bare Ta(110), surface Ta atom (bonded to H and 10 Ta, and to S of the adsorbate; 0.1 Å above the adsorbate-free surface's top heavy atom) beside reacted EtSH (split into C2H5S (on Ta) and H (on Ta)), coverage 0.81 per nm² | r2SCAN ΔSCF on r2SCAN+rVV10 geometries (remark: its lab check passed, but had no case like this; other products may be lower) | Ta 4f7/2 core-level binding energy (CLBE, Fermi-level reference, aligned to one measured peak) 22.20 eV | Ta 4f7/2 CLS relative to the substrate component 0.64 eV | initial-state contribution to the Ta 4f7/2 core-level shift relative to the substrate peak 0.73 eV | ΔBE_final(Ta 4f7/2) vs. substrate peak -0.09 eV
BH<sub>2</sub>Cl(ads) → BHCl(ads) + H(ads) on the Ru(0001) surface | RPBE//rev-vdW-DF2 (remark: not checked against measurements) | surface reaction energy ΔE, each adsorbate in its own cell 0.02 eV
InGaZnO<sub>4</sub> in a low-density amorphous state at 5.53 g/cm³, nearest metal to an H on metal at an O vacancy holding one H (charge -1; with two electrons trapped on metals) | LAK ΔSCF on r2SCAN geometries (remark: not checked against measurements; a learned potential made the glass; without the cell's charged background, about 0.2 eV higher per unit of positive charge; some sites may ionize in a larger cell; most sites include a lasting rearrangement of the glass; most sites are probably less stable than at charge +1) | Zn 2p binding energy minus its mean value in the defect-free film (averaged over 5 Zn sites) 0.20 eV | lowest Zn 2p binding energy shift among 5 Zn sites with respect to the Zn average in the defect-free film -0.12 eV | XPS binding-energy shift of Zn 2p from the zinc average in the defect-free film (highest value among 5 sites where the probed atom is Zn) 0.44 eV
methylated amorphous SiO<sub>2</sub> with 2.8 Si-CH<sub>3</sub>/nm² and 1.4 OH/nm² (model of SiOCH), reaction O-H* + RuO4 → O-RuO3(OH)*, lateral cell area 1.45 nm², under 10 Pa of gas | transition-state theory on r2SCAN+rVV10 (remark: this method missed its lab check on sticking probabilities; a lower, reacted state exists; one patch of a glass that a learned potential made; the product can fall back, so it assumes a further step that takes 1 s; the slab may have a lower form; with estimated vibrations) | lg(r<sub>net</sub> / s⁻¹) per site, competing pathways excluded, T = 150 °C -20.7 | lg(r<sub>net</sub> / s⁻¹) per site, competing pathways excluded, T = 250 °C -19.2 | lg(r<sub>net</sub> / s⁻¹) per site, competing pathways excluded, T = 350 °C -18.2 | lg(r<sub>net</sub> / s⁻¹) per site, competing pathways excluded, T = 450 °C -17.4
Te + Os system (two neutral atoms in free space), head-on impact, CM-frame energies, lowest electronic state obtained | scalar-relativistic MP2 (remark: not checked against measurements; lacks spin-orbit coupling, which matters here) | closest-approach distance at 1 eV 1.910 Å | closest-approach distance at 3 eV 1.837 Å | closest-approach distance at 10 eV 1.695 Å | closest-approach distance at 30 eV 1.510 Å | closest-approach distance at 100 eV 1.258 Å
aqueous complexation reaction Cd(NO<sub>3</sub>)(H<sub>2</sub>O)<sub>5</sub>⁺ + NO<sub>3</sub>⁻ = Cd(NO<sub>3</sub>)<sub>2</sub>(H<sub>2</sub>O)<sub>4</sub>⁰ + H<sub>2</sub>O, ligand, in any protonation state: nitrate | PBE0-D3(BJ)/SMD//B3LYP-D4 with no outer waters (remark: the same calculation in ωB97M-V/SMD missed its lab check; the method's mean absolute error on like measurements is 8.8 log units) | log10 of the stability constant at 25 °C 0.9
the aqueous cleavage of the Si-Ge bond of SiH2(OH)-GeH3 (a cluster model of SiGe) by HF2⁻, 3 further explicit waters, etchant at 1 mol/L, associative path | LC-ωPBE-D3(BJ)/SMD//B3LYP-D4 (remark: this method missed its lab check) | free energy of the pre-reaction complex with respect to the isolated reactants at 25 °C 23.1 kJ mol⁻¹ | ΔG‡(TS1) relative to separated reactants (Si–F formation + 2 H transfers, 25 °C) 51.3 kJ mol⁻¹ | free-energy difference at 25 °C (first intermediate, an adduct, minus separated reactants) 33.8 kJ mol⁻¹ | free energy of the second transition state (Si–Ge bond breaking) relative to the isolated reactants at 25 °C 68.6 kJ mol⁻¹ | G(INT2) − G(separated reactants) at 25 °C (bond broken, new group on the center) 53.2 kJ mol⁻¹ | Gibbs free energy of TS3 (H transfer) relative to the separated reactants at 25 °C 60.3 kJ mol⁻¹
Ti (space group P63/mmc), Co migration by the interstitial mechanism | r²SCAN | μ(Co) in the lowest-energy state 0.0 μB | relaxation volume in the lowest-energy state 12.6 Å³ | d<sub>min</sub>(Co-Ti) in the lowest-energy configuration 2.03 Å